First-principles data

crystal & space group & case & theory & result & measured \\
\hline
Al2GaAs3 & Imm2 & - & MACE-MPA-0 (machine-learned potential) & volume 23 Å³ per atom & - \\
Hf₃CoNiSi₃ & Amm2, No. 38 & -0.8% (001) biaxial strain & SevenNet-0 (machine-learned potential) & volume 15 Å³ per atom & - \\
NiCu₃ & C2/m, No. 12 & +0.75% (001) biaxial strain & EAM (force field) & volume 12 Å³ per atom & - \\
CdCu3S4 & P4mm & - & LDA & volume 18 Å³ per atom & - \\
ordered In₀.₂₅Ga₀.₇₅As₀.₅Sb₀.₅ & Pm, No. 6 & [001]–[010] shear strain: +1.12% & PBE & computed band gap 0.0 eV & - \\
PdNi₃Pt₂Si₂ & Pm, No. 6 & - & PET-OMat-S (machine-learned potential) & bulk modulus 193 GPa & - \\
AlGaNSb & Pc, No. 7 & - & PBE & mean distance from the Sb site to its 4 nearest neighbours 2.870 Å & - \\
PbSnS₂ & R3̄m, No. 166 & - & PBE & density 6.229 g/cm³; mean distance to the nearest neighbour 2.947 Å; lattice constant a 4.190 Å; lattice constant c 20.52 Å; mean distance from the S site to its 6 nearest neighbours 2.963 Å & PbSnS2 (teallite, Pnma): density = 6.36 g/cm³ (measured specific gravity) \\